Calculated properties

amorphous SiO2 with 4.1 OH per nm², reaction O-H* + Ta(NMe2)5 → O-Ta(NMe2)4* + HNMe2 (Ta(NMe2)5 = pentakis(dimethylamido)tantalum) at a full inhibitor layer of (dimethylamino)trimethylsilane (bound by SiMe3(NMe2) + H* → SiC3H9* + C2H7N; 2.8 per nm²), less one molecule per cell,, 1.45 nm² cell, gas at 10 Pa by transition-state theory on HSE06-D3(BJ)//r2SCAN+rVV10 (remark: not checked against measurements; one patch of a glass that a learned potential made; the slab has a lower form; with estimated vibrations) -> log10 of the net turnover frequency in s⁻¹ at 150 °C, neglecting competing reactions -5.4, log10 of the net turnover frequency in s⁻¹ at 250 °C, neglecting competing reactions -5.3, log10 of the net turnover frequency in s⁻¹ at 350 °C, neglecting competing reactions -5.1
the reaction C2H5* → CH3* + CH2* on Si-terminated NiSi2(111) by harmonic transition-state theory on rev-vdW-DF2 (remark: this method missed its lab check on barriers) -> decadic logarithm of the forward rate coefficient in s⁻¹ at 200 °C -14.0, decadic logarithm of the forward rate coefficient in s⁻¹ at 300 °C -9.3, decadic logarithm of the forward rate coefficient in s⁻¹ at 400 °C -5.9, base-10 logarithm of the per-site reverse rate constant in s⁻¹ at 300 °C and unit coverages -5.9
substitutional nitrogen impurity (N_O) in low-density (5.53 g cm⁻³) amorphous InGaZnO$_{4}$, O site, original bond lengths Ga–O 1.90 Å, Zn–O 2.02 and 2.12 Å, In–O 2.11 Å, E$_{F}$ at the CBM, referenced to ½N$_{2}$ and ½O$_{2}$ by DD-PBE0 (remark: a learned potential made the glass; not checked against measurements, and a related check on crystals missed; one site in one model) -> formation energy in charge state +1 6.05 eV, formation energy in charge state -1 3.30 eV
O vacancy in amorphous Ga–Zn–O with a cation ratio Ga:Zn of 5:1, structure 8, 174 atoms per cell, E$_{F}$ = E$_{C}$, μ = ½E(O$_{2}$) by DD-PBE0 (remark: a learned potential made the glass; not checked against measurements) -> formation energy of the most stable site plus percolation barrier for migration, charge +2 6.30 eV